First-principles data

r2SCAN, of the electrons alone, at long wavelengths gives PdK₂Cl₄ (P4/mmm, No. 123) a birefringence of 0.157 and an optical refractive index of 1.654. When it is measured, the refractive index is 1.523 (at 589 nm, along c).